Crystal	Space group	System	Functional	Remark	Result
Mo-Pb compound MoPb<sub>2</sub>	P6<sub>2</sub>22, no. 180	(0001) face, 5.0 Å film	GGA-PBEsol	-	mean distance to the nearest neighbour 2.767 Å; distance between the film's outermost nuclei 2.945 Å; shortest distance between two atoms 2.103 Å
Pt3Hg	Pm-3m	Ga substituting for Hg, 1 in 8	r²SCAN	-	density of states within about 0.4 eV of the Fermi level 0.838 states/eV per atom
Pb2ZrTiO6	Amm2	-	BLYP	doubtful: it includes the strain energy of another functional's geometry	energy of formation -2.53 eV per atom
tetragonal SiS<sub>2</sub>	I-42d, no. 122	neutral silicon self-interstitial (Si<sub>i</sub>), 30-atom cell, Si-rich	PBE+D3	doubtful: it includes the strain energy of another functional's geometry	defect formation energy 2.92 eV